We ran r2SCAN meta-GGA on Hf3Zr3MnTe2 in P-62m and found that its Drude plasma frequency is 2.68 eV, its Fermi-surface rms average of vF is 3.31 ×10⁵ m/s, its λ × ρ0 is 24.4 ×10⁻¹⁶ Ω m², its smallest principal plasma frequency is 1.49 eV, its ωp,max is 4.13 eV and its resistivity–mean free path product along the best axis is 10.7 ×10⁻¹⁶ Ω m².
When MgCr4S8 in R3m is calculated with r2SCAN meta-GGA, the Drude plasma frequency is 0.62 eV, the Fermi-surface rms average of vF is 1.31 ×10⁵ m/s, the λ × ρ0 is 205 ×10⁻¹⁶ Ω m², the smallest principal plasma frequency is 0.61 eV, the ωp,max is 0.63 eV and the resistivity–mean free path product along the best axis is 191 ×10⁻¹⁶ Ω m².
We ran r2SCAN meta-GGA on Y3Ni2Si3 in Cmcm and found that its Drude plasma frequency is 2.58 eV, its Fermi-surface rms average of vF is 3.84 ×10⁵ m/s, its λ × ρ0 is 29.9 ×10⁻¹⁶ Ω m², its smallest principal plasma frequency is 2.01 eV, its ωp,max is 3.05 eV and its resistivity–mean free path product along the best axis is 23.2 ×10⁻¹⁶ Ω m².
We ran r2SCAN meta-GGA on Mn5B6 in Cmmm and found that its Drude plasma frequency is 3.41 eV, its Fermi-surface rms average of vF is 3.52 ×10⁵ m/s, its λ × ρ0 is 16.0 ×10⁻¹⁶ Ω m², its smallest principal plasma frequency is 2.64 eV, its ωp,max is 3.82 eV and its resistivity–mean free path product along the best axis is 12.8 ×10⁻¹⁶ Ω m².
We ran r2SCAN meta-GGA on Cr3Se2S2 in C2/m and found that its Drude plasma frequency is 1.63 eV, its Fermi-surface rms average of vF is 2.61 ×10⁵ m/s, its λ × ρ0 is 54.0 ×10⁻¹⁶ Ω m², its smallest principal plasma frequency is 1.19 eV, its ωp,max is 1.87 eV and its resistivity–mean free path product along the best axis is 42.2 ×10⁻¹⁶ Ω m².
We ran r2SCAN meta-GGA on SrHfCu4Al2 in P-6m2 and found that its Drude plasma frequency is 3.80 eV, its Fermi-surface rms average of vF is 4.98 ×10⁵ m/s, its λ × ρ0 is 19.3 ×10⁻¹⁶ Ω m², its smallest principal plasma frequency is 1.91 eV, its ωp,max is 4.45 eV and its resistivity–mean free path product along the best axis is 14.4 ×10⁻¹⁶ Ω m².
When SmAuAl in Pnma is calculated with r2SCAN meta-GGA, the Drude plasma frequency is 3.25 eV, the Fermi-surface rms average of vF is 3.80 ×10⁵ m/s, the λ × ρ0 is 19.0 ×10⁻¹⁶ Ω m², the smallest principal plasma frequency is 2.58 eV, the ωp,max is 4.15 eV and the resistivity–mean free path product along the best axis is 11.6 ×10⁻¹⁶ Ω m².
We ran r2SCAN meta-GGA on LaIn2Sn2 in Cmcm and found that its Drude plasma frequency is 5.26 eV, its Fermi-surface rms average of vF is 6.80 ×10⁵ m/s, its λ × ρ0 is 13.4 ×10⁻¹⁶ Ω m², its smallest principal plasma frequency is 4.57 eV, its ωp,max is 5.80 eV and its resistivity–mean free path product along the best axis is 11.5 ×10⁻¹⁶ Ω m².
We ran r2SCAN+rVV10 on Y4IrTe2Se in P2/m and found that its Drude plasma frequency is 2.12 eV, its Fermi-surface rms average of vF is 2.96 ×10⁵ m/s, its λ × ρ0 is 34.9 ×10⁻¹⁶ Ω m², its smallest principal plasma frequency is 1.29 eV, its ωp,max is 2.50 eV and its resistivity–mean free path product along the best axis is 25.4 ×10⁻¹⁶ Ω m².
When Sn2PTe in R-3m is calculated with r2SCAN+rVV10, the Drude plasma frequency is 6.15 eV, the Fermi-surface rms average of vF is 8.30 ×10⁵ m/s, the λ × ρ0 is 11.9 ×10⁻¹⁶ Ω m², the smallest principal plasma frequency is 5.52 eV, the ωp,max is 6.45 eV and the resistivity–mean free path product along the best axis is 10.9 ×10⁻¹⁶ Ω m².
We ran r2SCAN+rVV10 on PdSb4 in P21/c and found that its Drude plasma frequency is 4.05 eV, its Fermi-surface rms average of vF is 6.89 ×10⁵ m/s, its λ × ρ0 is 21.8 ×10⁻¹⁶ Ω m², its smallest principal plasma frequency is 3.48 eV, its ωp,max is 4.41 eV and its resistivity–mean free path product along the best axis is 18.5 ×10⁻¹⁶ Ω m².
We ran r2SCAN meta-GGA on SrNiBN in P4/nmm and found that its Drude plasma frequency is 0.98 eV, its Fermi-surface rms average of vF is 2.55 ×10⁵ m/s, its λ × ρ0 is 143 ×10⁻¹⁶ Ω m², its smallest principal plasma frequency is 0.64 eV, its ωp,max is 1.11 eV and its resistivity–mean free path product along the best axis is 117 ×10⁻¹⁶ Ω m².
When RhAuZn6 in Fmmm is calculated with r2SCAN meta-GGA, the Drude plasma frequency is 6.61 eV, the Fermi-surface rms average of vF is 8.71 ×10⁵ m/s, the λ × ρ0 is 10.3 ×10⁻¹⁶ Ω m², the smallest principal plasma frequency is 5.75 eV, the ωp,max is 7.12 eV and the resistivity–mean free path product along the best axis is 8.69 ×10⁻¹⁶ Ω m².
When Sc2Rh5ZnSi2 in P4/mbm is calculated with r2SCAN meta-GGA, the Drude plasma frequency is 2.64 eV, the Fermi-surface rms average of vF is 4.77 ×10⁵ m/s, the λ × ρ0 is 35.6 ×10⁻¹⁶ Ω m², the smallest principal plasma frequency is 1.37 eV, the ωp,max is 4.14 eV and the resistivity–mean free path product along the best axis is 15.2 ×10⁻¹⁶ Ω m².
We ran r2SCAN meta-GGA on AgPd3Se6 in P21/m and found that its Drude plasma frequency is 1.54 eV, its Fermi-surface rms average of vF is 2.89 ×10⁵ m/s, its λ × ρ0 is 62.1 ×10⁻¹⁶ Ω m², its smallest principal plasma frequency is 0.50 eV, its ωp,max is 2.35 eV and its resistivity–mean free path product along the best axis is 28.0 ×10⁻¹⁶ Ω m².
When Y4ZnC2S in P-6m2 is calculated with r2SCAN meta-GGA, the Drude plasma frequency is 2.06 eV, the Fermi-surface rms average of vF is 5.01 ×10⁵ m/s, the λ × ρ0 is 62.8 ×10⁻¹⁶ Ω m², the smallest principal plasma frequency is 0.10 eV, the ωp,max is 2.52 eV and the resistivity–mean free path product along the best axis is 42.0 ×10⁻¹⁶ Ω m².